Calculated properties

MoHfSi2C4 in P3m1, #156
functional: HSE03
remark: doubtful: the cell is unstable against strain in DFT
single-crystal elastic constant C11: 337.2 GPa
single-crystal elastic constant C12: 147.9 GPa
single-crystal elastic constant C13: 114.9 GPa
single-crystal elastic constant C33: 423.5 GPa
single-crystal elastic constant C44: -110.6 GPa

BaSb2O4 in R-3m, #166
functional: SevenNet-0+D3(BJ) (machine-learned potential)
remark: doubtful: the cell is unstable against strain in DFT
single-crystal elastic constant C11: 78.90 GPa
single-crystal elastic constant C12: 85.22 GPa
single-crystal elastic constant C13: 13.91 GPa
single-crystal elastic constant C33: 60.20 GPa
single-crystal elastic constant C44: -7.38 GPa

LiPdBa2 in R3m, #160
functional: PET-OMat-S (machine-learned potential)
single-crystal elastic constant C11: 29.81 GPa
single-crystal elastic constant C12: 11.15 GPa
single-crystal elastic constant C13: 0.15 GPa
single-crystal elastic constant C33: -0.11 GPa
single-crystal elastic constant C44: -0.26 GPa

SnCaN2 in I-42d, #122
functional: SOGGA
remark: doubtful: the cell is unstable against strain in DFT
single-crystal elastic constant C11: 249.8 GPa
single-crystal elastic constant C12: 69.61 GPa
single-crystal elastic constant C13: 78.46 GPa
single-crystal elastic constant C33: 71.43 GPa
single-crystal elastic constant C44: 55.82 GPa

NiPdZrGe in F-43m, #216
functional: SevenNet-0 (machine-learned potential)
remark: doubtful: the cell is unstable against strain in DFT
single-crystal elastic constant C11: 117.7 GPa
single-crystal elastic constant C12: 148.9 GPa
single-crystal elastic constant C44: -219.3 GPa

CsBrF2 in P63/mmc
functional: PET-MAD-S 1.6 (machine-learned potential)
single-crystal elastic constant C11: 23.21 GPa
single-crystal elastic constant C12: 14.73 GPa
single-crystal elastic constant C13: 12.58 GPa
single-crystal elastic constant C33: 13.38 GPa
single-crystal elastic constant C44: -2.35 GPa

SrTeO4 in R-3m
functional: DFT-PBEsol
remark: doubtful: the cell is unstable against strain in DFT
single-crystal elastic constant C11: 157.0 GPa
single-crystal elastic constant C12: 177.8 GPa
single-crystal elastic constant C13: 88.07 GPa
single-crystal elastic constant C33: 212.7 GPa
single-crystal elastic constant C44: 97.54 GPa

HfMoSn in I4/mmm
functional: DFT-PBEsol
remark: doubtful: the cell is unstable against strain in DFT
single-crystal elastic constant C11: 95.72 GPa
single-crystal elastic constant C12: 141.0 GPa
single-crystal elastic constant C13: 112.7 GPa
single-crystal elastic constant C33: 268.7 GPa
single-crystal elastic constant C44: 23.27 GPa

W2NiSi in P4/mmm
functional: DFT-PBEsol
remark: doubtful: the cell is unstable against strain in DFT
single-crystal elastic constant C11: 269.0 GPa
single-crystal elastic constant C12: 345.3 GPa
single-crystal elastic constant C13: 201.4 GPa
single-crystal elastic constant C33: 346.6 GPa
single-crystal elastic constant C44: 107.5 GPa

Tl2ZnF4 in I4/mmm
functional: PET-MAD-S 1.6 (machine-learned potential)
single-crystal elastic constant C11: 75.64 GPa
single-crystal elastic constant C12: 30.75 GPa
single-crystal elastic constant C13: 28.89 GPa
single-crystal elastic constant C33: 62.33 GPa
single-crystal elastic constant C44: -0.53 GPa

Ni2ZrAs2 in I4/mmm, #139
functional: MACE-MPA-0 (machine-learned potential)
remark: doubtful: it relaxed to a cell whose proportions differ from the given one's by over 8%
single-crystal elastic constant C11: 173.7 GPa
single-crystal elastic constant C12: 109.7 GPa
single-crystal elastic constant C13: 134.9 GPa
single-crystal elastic constant C33: 204.7 GPa
single-crystal elastic constant C44: -53.23 GPa

Pt2PdCoN in P4/mmm, #123
functional: MACE-MPA-0 (machine-learned potential)
remark: doubtful: the cell is unstable against strain in DFT
single-crystal elastic constant C11: 260.4 GPa
single-crystal elastic constant C12: 129.6 GPa
single-crystal elastic constant C13: 165.0 GPa
single-crystal elastic constant C33: 286.9 GPa
single-crystal elastic constant C44: 56.17 GPa

CuGaO2 in C2/m
functional: DFT-PBEsol
single-crystal elastic constant C11: 246.3 GPa
single-crystal elastic constant C12: 88.06 GPa
single-crystal elastic constant C13: 110.5 GPa
single-crystal elastic constant C33: 505.6 GPa
single-crystal elastic constant C44: 30.49 GPa

InZnRuZr in F-43m, #216
functional: SevenNet-l3i5 (machine-learned potential)
single-crystal elastic constant C11: 145.5 GPa
single-crystal elastic constant C12: 150.8 GPa
single-crystal elastic constant C44: 48.29 GPa

Ag3CoC6P6 in P-31m, #162
functional: PET-OMat-S (machine-learned potential)
remark: doubtful: it relaxed to a cell whose proportions differ from the given one's by over 8%
single-crystal elastic constant C11: 20.43 GPa
single-crystal elastic constant C12: 7.15 GPa
single-crystal elastic constant C13: 14.77 GPa
single-crystal elastic constant C33: 34.60 GPa
single-crystal elastic constant C44: -21.29 GPa

Ag3Ni3O4 in R-3m, #166
functional: DFT-PBEsol
remark: doubtful
single-crystal elastic constant C11: 79.22 GPa
single-crystal elastic constant C12: 73.24 GPa
single-crystal elastic constant C13: 47.08 GPa
single-crystal elastic constant C33: 87.18 GPa
single-crystal elastic constant C44: 5.70 GPa

InRhPtHf in F-43m, #216
functional: DFT-PBEsol
remark: doubtful: the cell is unstable against strain in DFT
single-crystal elastic constant C11: 177.2 GPa
single-crystal elastic constant C12: 197.2 GPa
single-crystal elastic constant C44: 79.33 GPa

NaLiGa2Se4 in I-4
functional: PET-OMAD-S+D3(BJ) (machine-learned potential)
single-crystal elastic constant C11: 63.54 GPa
single-crystal elastic constant C12: 30.08 GPa
single-crystal elastic constant C13: 32.92 GPa
single-crystal elastic constant C33: 27.77 GPa
single-crystal elastic constant C44: 15.21 GPa

In2B3N5 in I-4m2
functional: PET-OMat-S+D3(BJ) (machine-learned potential)
remark: doubtful: the cell is unstable against strain in DFT
single-crystal elastic constant C11: 453.6 GPa
single-crystal elastic constant C12: 63.02 GPa
single-crystal elastic constant C13: 152.6 GPa
single-crystal elastic constant C33: 457.3 GPa
single-crystal elastic constant C44: -12.50 GPa

LaScCu2O2Te2 in P4mm
functional: DFT-PBEsol
remark: doubtful: the cell is unstable against strain in DFT
single-crystal elastic constant C11: 157.2 GPa
single-crystal elastic constant C12: 47.81 GPa
single-crystal elastic constant C13: 56.44 GPa
single-crystal elastic constant C33: 103.0 GPa
single-crystal elastic constant C44: -8.12 GPa

RbTlSe in F-43m, #216
functional: SevenNet-0 (machine-learned potential)
single-crystal elastic constant C11: 29.73 GPa
single-crystal elastic constant C12: 13.67 GPa
single-crystal elastic constant C44: -3.51 GPa

GaTi4Ge in P4/mmm, #123
functional: MACE-MPA-0 (machine-learned potential)
single-crystal elastic constant C11: 136.6 GPa
single-crystal elastic constant C12: 153.0 GPa
single-crystal elastic constant C13: 115.3 GPa
single-crystal elastic constant C33: 188.9 GPa
single-crystal elastic constant C44: 94.35 GPa

Mg3GeSe4 in I-42m
functional: PET-OMAD-S (machine-learned potential)
single-crystal elastic constant C11: 47.56 GPa
single-crystal elastic constant C12: 41.31 GPa
single-crystal elastic constant C13: 41.94 GPa
single-crystal elastic constant C33: 44.57 GPa
single-crystal elastic constant C44: -12.20 GPa

GaSb3N3As in P3m1
functional: BEEF-vdW
remark: doubtful: the cell is unstable against strain in DFT
single-crystal elastic constant C11: 73.45 GPa
single-crystal elastic constant C12: 43.77 GPa
single-crystal elastic constant C13: 13.07 GPa
single-crystal elastic constant C33: 26.02 GPa
single-crystal elastic constant C44: -27.16 GPa